DFT results

Crystal  Space group  Theory  Cell volume per atom [Å³ per atom]
monoclinic Ag2 O7 V2  C2/c, #15  r2SCAN+U  15.5
ilmenite magnesium metastannate  -  HSE06  11.2
tetragonal Cu1 Ga4 Zn1  P4/mmm, #123  r²SCAN  16.2
tetragonal Sb1 Te1 Th1  P4/nmm, #129  r2SCAN+rVV10  29.8
CuNiS2  Cmc21  r2SCAN+rVV10  16.1
orthorhombic Ga1 Ni1 Pr3  Pmc21, #26  r²SCAN  26.5
LiHoSe2  R-3m  r²SCAN  22.9
RbLiSe  P4/nmm  r2SCAN+rVV10  26.0
orthorhombic Al1 S6 Sm3  Cmc21, #36  BEEF-vdW  24.5
monoclinic Gd2 O9 W2  P21/c, #14  r²SCAN  12.4
SrMgNi(PO4)2  P-1  r2SCAN+U  11.7
RbK2Ho(PO4)2  P-3m1  r²SCAN  15.2